Calculated properties

formula & space group & method & result \\
\hline
Ge$_{5}$C$_{7}$ & P3m1 & GFN1-xTB (tight binding) & volume 11.6 Å^3/atom \\
ordered Ba₀.₅Ca₀.₅ZrO₃ & P4/mmm, No. 123 & r2SCAN meta-GGA & E$_{f}$ -3.50 eV atom⁻¹ \\